Calculated properties

tetragonal zircon VBiO₄, +1.6% uniaxial strain along [100] by GLLB-SC → calculated E_g 4.04 eV